Computed values

Crystal  Symmetry  Method  net magnetization [μB/atom]
Cs2AcU3O12  R-3m  DFT-r2SCAN  0.06
Na3V(CO3)(PO4)  P21/m  r2SCAN+U  0.00
Ni2Se  Cmcm  r2SCAN+rVV10  0.00
Cr2MnCo5  I4/mmm  DFT-r2SCAN  0.00
PdAm(IO3)4  P1  DFT-r2SCAN  0.39
Rb2YNp3O12  P-1  r2SCAN+U  0.00
Y8InAl2  Immm  DFT-r2SCAN  0.00
LiCu2BP2O8(OH)2  P212121  r2SCAN+U  0.00
K2MnAuS4  Fddd  r2SCAN+rVV10  0.25
HfVGe  P4/nmm  DFT-r2SCAN  0.00
MnZr2S4  Cm  DFT-r2SCAN  0.44
Na5PuO6  C2/m  DFT-r2SCAN  0.08
Li4Fe2WTeO12  P1  r2SCAN+U  0.00
Rb3La3NpS8  R-3m  r2SCAN+rVV10  0.00
K2Cu(SeO4)2  P-1  DFT-r2SCAN  0.08
Li5NpSe5  C2/m  DFT-r2SCAN  0.00
Sr3CoTi2O9  P-3m1  r2SCAN+U  0.00
NaBa2CeSe4  P2/m  r2SCAN+rVV10  0.12
KAmSe2  R-3m  r2SCAN+rVV10  1.50
BaSrCuO3  Imm2  DFT-r2SCAN  0.00
V3SBr7  Cm  r2SCAN+U+rVV10  0.55
Ni3MnCr2(PO4)6  R3  r2SCAN+U  0.03
Ca12P5N2  C2/m  r2SCAN+rVV10  0.15
Cu2RhO2(SeO4)  C2/c  DFT-r2SCAN  0.10
RbCoRuCl6  C2  r2SCAN+U+rVV10  0.00
Fe8Sn2B3  Pmmn  DFT-r2SCAN  1.41
Ca2NpHfN4  P2/m  DFT-r2SCAN  0.00
Tl3CaCu2F9  C2  r2SCAN+U  0.00
Sr6PdBi2  P-62m  r2SCAN+rVV10  0.07
V2O2F3  P-1  r2SCAN+U  0.43
Hf6Fe5Zn  Immm  DFT-r2SCAN  0.00
Tc2SbO6  C2/c  DFT-r2SCAN  0.00